First-principles data

Q: What does r²SCAN+rVV10 give for Rb2MnSiS4 (Fddd, No. 70)?
A: The DOS-weighted average of E − E_VBM over occupied S 3p states is -2.43 eV.

Q: What does r²SCAN give for Li7SbO6 (P1, No. 1)?
A: The energy offset between the first and second valence bands is 0.07 eV.

Q: What does r²SCAN+rVV10 give for Y6GaSe4 (Cmcm, No. 63)?
A: The magnetization is 0.054 T and the spin polarization of the density of states at the Fermi level is -1 %.

Q: What does r²SCAN + spin-orbit coupling give for CsYBe2F8 (R32, No. 155)?
A: The valence-band spin splitting is 36 meV, the spin-splitting coefficient αVB is 0.18 eV Å and the energy separation of the spin-split conduction bands is 0.00 meV.

Q: What does r²SCAN shifted to the HSE06 gap give for Rb2AlF5 (P4/mmm)?
A: The long-wavelength refractive index is 1.37, the clamped-ion dielectric permittivity ε(∞) is 1.88, the optical constant n at 589 nm is 1.38, the birefringence Δn at long wavelengths is 0.006, the optical birefringence at 589 nm is 0.007 and the Abbe number Vd is 120.

Task: estimate the r²SCAN+rVV10 result for PmSCl (P2_1/c, No. 14).
Answer: average QTAIM charge of Pm 2.03 e, average QTAIM charge of S -1.26 e and average QTAIM charge of Cl -0.76 e

Q: What does r²SCAN give for LaNi6Zn6 (Immm, No. 71)?
A: The number of 3d electrons per zinc atom in filled states is 10 and the mean energy of the filled zinc 3d states measured from the Fermi level is -7.44 eV.

Task: estimate the r²SCAN result for Mg2Ga9Sn (P4/mmm, No. 123).
Answer: (ρλ)_max (worst transport axis) 9.83 ×10⁻¹⁶ Ω m²